With r²SCAN+rVV10, we obtain for orthorhombic SiP (Cmc21) a formation energy of -0.17 eV atom⁻¹. Measurements on SiP (Cmc21) find a formation enthalpy of -15 kcal/mol.

Calculations on pyrochlore Gd₂Ir₂O₇ with DFT (r2SCAN) yield a formation energy of -2.24 eV atom⁻¹.

With r²SCAN+U, we obtain for K₂MnF₅·H₂O (P2₁/m) a formation energy of -2.49 eV atom⁻¹.

Calculations on HfSeS (P3m1) with r²SCAN+rVV10 yield a formation energy of -1.67 eV atom⁻¹.

Calculations on Ba₃Sc₂F₁₂ (P4/mbm) with DFT (r2SCAN) yield a formation energy of -4.28 eV atom⁻¹.

Calculations on Ca2SnS4 (Pnma) with r²SCAN+rVV10 yield a formation energy of -1.62 eV atom⁻¹.

Calculations on Pb₂CoTeO₆ (R3̄) with r²SCAN+U yield a formation energy of -1.31 eV atom⁻¹.

Calculations on Mg₃Nb₂O₈ (Cmce) with DFT (r2SCAN) yield a formation energy of -2.95 eV atom⁻¹.